At the DFT (r2SCAN) level, F diffusing interstitially in hexagonal molybdenum phosphide MoP [P-6m2] (highest saddle point along the three-dimensional migration path, F adjacent to 1 P and 1 Mo) shows a vibrational quantum of F for the lower of two modes orthogonal to the reaction coordinate (rigid host) of 41 meV and a higher vibrational energy ħω of F perpendicular to the migration path (host atoms fixed) of 67 meV.